Computed values

Task: estimate the r²SCAN+U+rVV10 result for Rb2CuVI6 (space group C2).
Answer: n(Rb 4p) per atom summed over filled states 6.0, occupied Rb 4p band centre relative to the VBM -10.77 eV, n(Cu 3d) per atom summed over filled states 9.8, occupied Cu 3d band centre relative to the VBM -1.28 eV, n(V 3d) per atom summed over filled states 3.6 and occupied V 3d band centre relative to the VBM -1.95 eV

Q: What does r2SCAN give for hexagonal Zr5CoBi3 (space group No. 193)?
A: The n(Zr 4d) per atom summed over filled states is 3.3, the occupied Zr 4d band center relative to the Fermi level is -1.97 eV, the n(Co 3d) per atom summed over filled states is 7.8, the occupied Co 3d band center relative to the Fermi level is -2.21 eV, the n(Bi 6s) per atom summed over filled states is 1.6 and the occupied Bi 6s band center relative to the Fermi level is -11.83 eV.

Q: What does r2SCAN give for cubic RuIrZnGa (space group No. 216)?
A: The n(Ga 4s) per atom summed over filled states is 1.2, the occupied Ga 4s band center relative to the Fermi level is -7.44 eV, the n(Ga 4p) per atom summed over filled states is 2.4 and the occupied Ga 4p band center relative to the Fermi level is -4.09 eV.

Q: What does r²SCAN+rVV10 give for tetragonal K2CdGeTe4 (space group No. 121)?
A: The n(Ge 4p) per atom summed over filled states is 2.5, the n(Te 5s) per atom summed over filled states is 1.8, the occupied Te 5s band centre relative to the VBM is -10.22 eV, the n(Te 5p) per atom summed over filled states is 4.7 and the occupied Te 5p band centre relative to the VBM is -1.58 eV.

Q: What does r²SCAN+rVV10 give for orthorhombic CsLi2Br2Cl (space group No. 63)?
A: The n(Cs 5p) per atom summed over filled states is 6.0, the occupied Cs 5p band centre relative to the VBM is -6.28 eV, the n(Br 4p) per atom summed over filled states is 5.8, the occupied Br 4p band centre relative to the VBM is -0.65 eV, the n(Cl 3p) per atom summed over filled states is 5.8 and the occupied Cl 3p band centre relative to the VBM is -1.99 eV.

Q: What does r2SCAN give for Zr2Ru5SiB2 (space group P4/mbm)?
A: The n(B 2p) per atom summed over filled states is 2.4 and the occupied B 2p band center relative to the Fermi level is -4.08 eV.

Q: What does r2SCAN give for monoclinic Co7Sn8 (space group No. 10)?
A: The n(Co 3d) per atom summed over filled states is 8.0, the occupied Co 3d band center relative to the Fermi level is -1.94 eV, the n(Sn 5s) per atom summed over filled states is 1.5, the occupied Sn 5s band center relative to the Fermi level is -7.64 eV, the n(Sn 5p) per atom summed over filled states is 2.7 and the occupied Sn 5p band center relative to the Fermi level is -3.64 eV.

Q: What does r2SCAN give for Ba2NiPd3Sn4 (space group P-4m2)?
A: The n(Sn 5s) per atom summed over filled states is 1.6, the occupied Sn 5s band center relative to the Fermi level is -7.33 eV, the n(Sn 5p) per atom summed over filled states is 3.0 and the occupied Sn 5p band center relative to the Fermi level is -2.57 eV.

Task: estimate the r2SCAN result for Pt3Cd (space group Cmmm).
Answer: n(Pt 5d) per atom summed over filled states 9.1, occupied Pt 5d band center relative to the Fermi level -3.11 eV, n(Cd 4d) per atom summed over filled states 10 and occupied Cd 4d band center relative to the Fermi level -9.10 eV

Task: estimate the r2SCAN result for monoclinic Ca2Rh2InSn3 (space group No. 8).
Answer: n(Sn 5s) per atom summed over filled states 1.4, occupied Sn 5s band center relative to the Fermi level -7.65 eV, n(Sn 5p) per atom summed over filled states 2.9 and occupied Sn 5p band center relative to the Fermi level -2.99 eV

Q: What does r2SCAN give for TlV3O8 (space group P21/m)?
A: The n(O 2p) per atom summed over filled states is 4.7 and the occupied O 2p band centre relative to the VBM is -2.57 eV.

Q: What does r2SCAN give for cubic Zr2TcPd (space group No. 225)?
A: The n(Zr 4d) per atom summed over filled states is 2.9, the occupied Zr 4d band center relative to the Fermi level is -2.57 eV, the n(Tc 4d) per atom summed over filled states is 6.3, the occupied Tc 4d band center relative to the Fermi level is -2.04 eV, the n(Pd 4d) per atom summed over filled states is 9.2 and the occupied Pd 4d band center relative to the Fermi level is -4.07 eV.